crystal, space group, case, functional, remark, vertical emission energy for radiative electron capture at charge state +4 [eV], "vertical excitation energy from the VBM to the defect level, initial charge state +4 [eV]"
wurtzite AlN, P63mc, "Sb on N's site, net spin 0 μB at charge +4 and 1 μB at charge +3, in a metastable form at charge +3", DD-r2SCAN, one charge is never the lowest (negative U); the spin is unsure; a lower electronic state was found; an unsure charge correction; such values missed their lab check, 4.21, 2.43